We ran GGA-PBEsol on a (11-20) slab of rhombohedral ZrHfCN in R3m (6.5 Å thick layer) and found that its WF is 3.4 eV. When half-Heusler NiYSb is calculated with RPBE, the calculated bandgap energy is 0.4 eV. We ran GGA-PBE on orthorhombic ordered CdS0.75Te0.25 in Amm2 and found that its calculated bandgap energy is 0.2 eV. We ran r2SCAN+D3(BJ) on a nanosheet of monoclinic SnTaS2Se2 in Pm (thickness of 2 layers) and found that its energy of cleavage is 0.3 J/m2. When a (11-20) slab of trigonal ordered InP0.5Sb0.5 in P3m1 (8.9 Å thick layer) is calculated with HSE06 hybrid DFT, the ionization potential (IP) is 5.3 eV. When a neutral Ge monovacancy (site 1 of 7) in trigonal ordered Sn0.125Ge0.875 in P3m1 (32-atom supercell, Sn-rich conditions) is calculated with GGA-PBEsol, the energy of formation is 2.2 eV. We ran GGA-PBEsol on a (010) slab of orthorhombic CdNa2Cl4 in Pbam (11.8 Å thick layer) and found that its γ_surf is 0.2 J/m2. We ran PBE+D3(BJ) on N substituting for O (site 2 of 4) in RhPtO4 in P3m1 (1 in 16) (remark: doubtful) and found that its electronic DOS in a window of about ±0.4 eV centered on the Fermi energy is 0.514 states/eV per atom. When a nanosheet of tetragonal PbF4 in I4/mmm (thickness of 2 layers) is calculated with DFT-LDA, the effective mass of electrons is 0.86 m₀. When a neutral Se monovacancy (next to 2 Bi and 4 Sb) in triclinic BiSb3Se3Te3 in P1 (30-site supercell) is calculated with LAK, the calculated max. energy gap near EF is 0.254 eV and the calculated highest occupied to lowest unoccupied eigenvalue gap is 0.254 eV. We ran GGA-PBE on the (11-20) surface of wurtzite SiGe in P63mc (9.9 Å film, hydrogen-capped) and found that its electron affinity is 3.3 eV. When a neutral Sb monovacancy in A15 Nb3Sb (32-atom supercell, Nb-rich conditions) is calculated with r2SCAN meta-GGA, the energy of formation is 4.2 eV. We ran PET-OMat-S (machine-learned potential) on a (110) slab of orthorhombic TiTaSi4 in F222 (6.2 Å thick layer) and found that its γ_surf is 2.3 J/m2. When Mn9Cu3CN2 in P-3m1 is calculated with GGA-PBEsol, the electronic DOS in a window of about ±0.4 eV centered on the Fermi energy is 1.020 states/eV per atom, the spin polarisation in the vicinity of the Fermi level is -9.04 %, the largest single-site spin moment (m_max) is 1.773 Bohr magnetons and the formation energy referenced to the Pm-3m phases of Mn3CuN and Mn3CuC is -3.559 meV per atom. We ran vdW-DF-cx on a (001) slab of orthorhombic Ta2ZrC3 in Immm (9.6 Å thick layer) (remark: doubtful: it includes the strain energy of another functional's geometry) and found that its γ_surf is 4.2 J/m2. We ran mBJ on a neutral O self-interstitial in monoclinic CsH2PO4 in P2_1/m (32-site supercell) (remark: doubtful: the cell's symmetry or starting geometry may have kept it from a lower structure) and found that its calculated max. energy gap near EF is 4.187 eV and its calculated highest occupied to lowest unoccupied eigenvalue gap is 4.187 eV.